Simulation summary

Compound & Symmetry & System & Theory & Remark & Static dielectric constant & experiment \\
\hline
Ba2 La1 S6 Ta1 & R$\bar{3}$ & - & r2SCAN+D3(BJ) & - & 57.7 & - \\
K1 Rh1 Se2 & R$\bar{3}$m & - & PBEsol & doubtful & 14.7 & - \\
Hf1 In1 Li1 Pd1 & F$\bar{4}$3m & - & PBEsol & - & 27.2 & - \\
Cs2 H4 Mg1 & I4/mmm & - & PBEsol & - & 8.8 & - \\
K2AcLaTe4 & P2/m & - & r2SCAN+D3(BJ) & - & 11.3 & - \\
Al2 S1 Se2 & Imm2 & - & PBEsol & - & 8.7 & - \\
LaY3O6 & Cm & - & r2SCAN & - & 21.9 & - \\
AlSiAs & Cm & - & r2SCAN & - & 10.9 & - \\
NaCaLaBr6 & P3 & - & PBEsol & - & 11.5 & - \\
Cu2 Lu1 O2 Sc1 Te2 & P4mm & - & PBEsol & doubtful & 26.8 & - \\
Mg2Sb2SeS3I2 & Cm & - & PBEsol & - & 29.5 & - \\
cadmium sulfide & R3m & - & PBEsol & doubtful & 9.8 & CdS (P63mc): static permittivity 9.3 \\
chalcopyrite AgGaS2 & I-42d & - & N12 & - & 9.3 & static permittivity 8.37 (chalcopyrite) \\
ordered InTe$_{0.5}$S$_{0.5}$ & Pmn2$_{1}$ & - & r2SCAN & - & 15.5 & - \\
ordered Al$_{0.5}$In$_{1.5}$S$_{3}$ & Cm & - & PBEsol & - & 7.8 & - \\
In2 N6 Sc3 Y1 & P$\bar{3}$m1 & - & PBEsol & - & 48.9 & - \\
Na1 O6 Pb2 Sc1 & R3 & - & PBEsol & doubtful & 16.2 & - \\
As1 Cs1 Mg1 & C2/m & - & PBEsol & doubtful & 11.1 & - \\
rubidium aluminum molybdate & P$\bar{3}$m1 & - & r2SCAN & - & 6.2 & - \\
Ca1 Ge1 In4 O8 & R3m & - & PBEsol & - & 14.9 & - \\
antifluorite lithium oxide & - & uniaxial [001] strain of +1.5% & PBEsol & - & 7.6 & unstrained Li2O (Fm-3m): static permittivity 8.8 (polycrystal, 298 K) \\
barium hexafluorostannate & R$\bar{3}$m & uniaxial [11$\bar{2}$0] strain of -1% & r2SCAN & - & 8.3 & - \\
Al3 Hf2 Ir3 Mg3 Ti1 & Imm2 & - & r2SCAN & - & 34.5 & - \\
Be4 Cd1 S4 Se1 & I$\bar{4}$m2 & - & r2SCAN & - & 8.2 & - \\
Rb2 S3 Sc1 Se1 Y1 & Pm & - & PBEsol & - & 13.9 & - \\
C4 Hf1 Si1 Zr2 & P3m1 & - & PBEsol & doubtful & 22.1 & - \\
Cs1 I3 K2 & P$\bar{3}$m1 & - & PBEsol & - & 5.6 & - \\
Cu2 La1 Lu1 O2 Se2 & P4mm & uniaxial [100] strain of -1.6% & r2SCAN+D4 & - & 19.2 & - \\
Bi2 Br1 La1 O4 & P4/mmm & uniaxial [100] strain of +0.8% & PBEsol & - & 32.9 & - \\
Ga1 Na1 O4 Zn2 & I$\bar{4}$2m & (110) in-plane biaxial strain of +2% & PBEsol & - & 8.3 & - \\
scheelite lutetium niobate & - & - & PBEsol & - & 23.2 & LuNbO4 (C2/c): static permittivity 17.4 (ceramic, microwave frequency (GHz)) \\
ordered Ba$_{0.5}$Sr$_{0.5}$AlGaO$_{4}$ & P$\bar{3}$ & - & r2SCAN & - & 13.7 & - \\